First-principles data

Crystal & Space group & Case & Method & Remark & Result \\
\hline
Sb adatom on free-standing graphene with a divacancy having 4 edge C atoms substituted by O & - & - & r2SCAN+rVV10 & this method missed its lab check & binding energy (at its deepest site, against the free atom, positive if bound) 0.18 eV; energy relative to the free atom (at the transition state for passing through) 1.51 eV; energy relative to bulk Sb (at its deepest site) 2.61 eV; energy relative to bulk Sb (at the transition state for passing through) 4.30 eV; energy relative to an adatom on the pristine sheet (at its deepest site) -0.02 eV; energy relative to an adatom on the pristine sheet (at the transition state for passing through) 1.68 eV \\
single Ir atom on free-standing graphene with a V_C monovacancy, 6% biaxial tensile strain & - & - & r2SCAN+rVV10 & this method missed its lab check & binding energy (at its deepest site, against the free atom, positive if bound) 10.51 eV; energy relative to the free atom (at the transition state for passing through) -9.43 eV; energy relative to bulk Ir (at its deepest site) -2.93 eV; energy relative to bulk Ir (at the transition state for passing through) -1.84 eV; energy relative to an adatom on the pristine sheet (at its deepest site) -8.73 eV; energy relative to an adatom on the pristine sheet (at the transition state for passing through) -7.65 eV \\
one Bi atom on free-standing pristine monolayer 1H-TaS2 & - & - & r2SCAN+rVV10 on rev-vdW-DF2 geometries & this method missed its lab check; noisy, as this method makes the sheet falsely magnetic & binding energy (at its deepest site, against the free atom, positive if bound) 1.63 eV; energy relative to the free atom (at the transition state for passing through) 4.31 eV \\
isolated Bi atom on free-standing monolayer h-BN with a tetravacancy (one N and its 3 neighbours removed) whose 6 rim sites are occupied by O & - & - & r2SCAN+rVV10 & this method missed its lab check & binding energy (at its deepest site, against the free atom, positive if bound) 0.24 eV; energy relative to the free atom (at the transition state for passing through) 2.34 eV; energy relative to bulk Bi (at its deepest site) 2.31 eV; energy relative to bulk Bi (at the transition state for passing through) 4.89 eV; energy relative to an adatom on the pristine sheet (at its deepest site) -0.06 eV; energy relative to an adatom on the pristine sheet (at the transition state for passing through) 2.52 eV \\
Ta & Im-3m & H-N pair (interstitial H and interstitial N), 108-site supercell, 4.08 Å apart, sharing 1 host neighbour, H beside 4 Ta, N beside 6 Ta & r2SCAN meta-GGA & not checked against measurements & binding energy (positive if they attract) 0.055 eV \\
one W atom on free-standing monolayer 1H-MoS2 with two S vacancies, one in each face and as close as they can be & - & - & rev-vdW-DF2 on r2SCAN+rVV10 geometries & the same calculation in r2SCAN+rVV10 missed its lab check & binding energy (at its deepest site, against the free atom, positive if bound) 5.72 eV; energy relative to the free atom (at the transition state for passing through) -2.89 eV; energy relative to an adatom on the pristine sheet (at its deepest site) -3.58 eV; energy relative to an adatom on the pristine sheet (at the transition state for passing through) -0.75 eV \\
one Ni atom on unsupported perfect graphene & - & - & rev-vdW-DF2 on r2SCAN+rVV10 geometries & the same calculation in r2SCAN+rVV10 missed its lab check & binding energy (at its deepest site, against the free atom, positive if bound) 1.51 eV; energy relative to the free atom (at the transition state for passing through) 6.68 eV \\
Cu & Fm$\bar{3}$m & Ru_Cu-H_i pair, cell with 108 lattice sites, defect–defect distance 4.01 Å, 1 bridging host atom, H 6-fold coordinated to Cu & r2SCAN meta-GGA & not checked against measurements & binding energy (positive if they attract) 0.040 eV \\
one Ca atom on suspended single-layer 1H-TaS$_2$ containing one Ta vacancy & - & - & RPBE on rev-vdW-DF2 geometries & the same calculation in r2SCAN+rVV10 missed its lab check & binding energy (at its deepest site, against the free atom, positive if bound) 5.25 eV; energy relative to the free atom (at the transition state for passing through) -4.37 eV; energy relative to an adatom on the pristine sheet (at its deepest site) -1.08 eV; energy relative to an adatom on the pristine sheet (at the transition state for passing through) -0.19 eV \\
one Ga adatom on unsupported graphene with a four-atom hole (a C and its three first neighbours) whose 6 dangling bonds are each passivated by one H & - & - & rev-vdW-DF2 on r2SCAN+rVV10 geometries & the same calculation in r2SCAN+rVV10 missed its lab check & binding energy (at its deepest site, against the free atom, positive if bound) 1.89 eV; energy relative to the free atom (at the transition state for passing through) -0.31 eV; energy relative to an adatom on the pristine sheet (at its deepest site) -0.87 eV; energy relative to an adatom on the pristine sheet (at the transition state for passing through) 0.71 eV \\
one potassium atom on an unsupported 1H-WS$_2$ monolayer with two neighbouring columns of sulfur removed & - & - & r2SCAN+rVV10 & this method missed its lab check & binding energy (at its deepest site, against the free atom, positive if bound) 3.03 eV; energy relative to the free atom (at the transition state for passing through) 2.52 eV; energy relative to bulk K (at its deepest site) -2.11 eV; energy relative to bulk K (at the transition state for passing through) 3.44 eV; energy relative to an adatom on the pristine sheet (at its deepest site) -1.55 eV; energy relative to an adatom on the pristine sheet (at the transition state for passing through) 4.00 eV \\
Rh & Fm$\bar{3}$m & complex of two aluminum atoms replacing two rhodium atoms, 108-site supercell, pair separation 4.66 Å, lattice-site separation 4.66 Å, 2 common host neighbors & r2SCAN meta-GGA & this method missed its lab check on indium's pairs in Cu and Ag & binding energy (positive if they attract) -0.037 eV \\
single Rh atom on freestanding 1H-TaS$_2$ monolayer with an S divacancy formed by removing the top and bottom S atoms of one column & - & - & rev-vdW-DF2 & the same calculation in r2SCAN+rVV10 missed its lab check & binding energy (at its deepest site, against the free atom, positive if bound) 6.95 eV; energy relative to the free atom (at the transition state for passing through) -5.39 eV; energy relative to bulk Rh (at its deepest site) -0.84 eV; energy relative to bulk Rh (at the transition state for passing through) 0.72 eV; energy relative to an adatom on the pristine sheet (at its deepest site) -2.29 eV; energy relative to an adatom on the pristine sheet (at the transition state for passing through) -0.73 eV \\
one Li atom on substrate-free monolayer 1H-WSe$_2$ with a W-centred vacancy complex that includes all six Se neighbours, three from each face & - & - & rev-vdW-DF2 on r2SCAN+rVV10 geometries & the same calculation in r2SCAN+rVV10 missed its lab check; the empty opening is metastable & binding energy (at its deepest site, against the free atom, positive if bound) 3.26 eV; energy relative to the free atom (at the transition state for passing through) -3.14 eV; energy relative to an adatom on the pristine sheet (at its deepest site) -2.23 eV; energy relative to an adatom on the pristine sheet (at the transition state for passing through) -2.11 eV \\
one Ga atom on free-standing monolayer GaSe with one Se vacancy in the upper face & - & - & r2SCAN+rVV10 & this method missed its lab check; may not be converged & binding energy (at its deepest site, against the free atom, positive if bound) 2.67 eV; energy relative to the free atom (at the transition state for passing through) 0.35 eV; energy relative to bulk Ga (at its deepest site) 0.36 eV; energy relative to bulk Ga (at the transition state for passing through) 3.38 eV; energy relative to an adatom on the pristine sheet (at its deepest site) -1.89 eV; energy relative to an adatom on the pristine sheet (at the transition state for passing through) 1.13 eV \\
single Rh adatom on free-standing monolayer h-BN with one B monovacancy under 6% biaxial tensile strain & - & - & rev-vdW-DF2 on r2SCAN+rVV10 geometries & the same calculation in r2SCAN+rVV10 missed its lab check & binding energy (at its deepest site, against the free atom, positive if bound) 9.12 eV; energy relative to the free atom (at the transition state for passing through) -8.07 eV; energy relative to an adatom on the pristine sheet (at its deepest site) -7.33 eV; energy relative to an adatom on the pristine sheet (at the transition state for passing through) -6.28 eV \\